compound  theory  remark  shortest distance to an Al atom at the most stable adsorption site [Å]  elevation above the unadsorbed surface's outermost atom at the energetically lowest site [Å]  adatom local spin magnetic moment, magnitude, by Hirshfeld analysis at the energetically most favorable site [μ_B]
single Ti adatom on the Al(100) surface  r²SCAN+rVV10  functionals disagree on its spin  2.70  1.72  1.86